formula & system & theory & remark & result \\
\hline
Cl-terminated Si(001)-(2×1) except at the reaction site & reaction SiH2Cl2(g) → SiH2Cl* + Cl* (dissociative adsorption) at the two atoms of one dimer (bare Si and bare Si), 2.36 nm² slab cell & transition-state theory on r2SCAN+rVV10 & this method missed its lab check on barriers & log10 of the rate constant of crossing the barrier in s⁻¹ (from the adsorbed state, 800 °C) 11.7; log10 of the rate constant of crossing the barrier in s⁻¹ (from the adsorbed state, 1000 °C) 11.8 \\
SiO2(101) surface (α-cristobalite) bearing 4.9 OH/nm² as single silanols & reaction O-SiMe3* + NH2 → O-SiMe2(CH2)* + NH3 (hydrogen abstraction by a radical; following O-H* + SiMe3(NMe2) → O-SiMe3* + HNMe2; the grafted Si is bonded to one O of the surface), 1.63 nm² slab cell & transition-state theory on rev-vdW-DF2//r2SCAN+rVV10 & not checked against measurements; depends on whether the radical takes a hydrogen bond & log10 of the rate constant of crossing the barrier in s⁻¹ (from the adsorbed state, 300 °C) 9.9; log10 of the rate constant of crossing the barrier in s⁻¹ (from the adsorbed state, 400 °C) 10.4 \\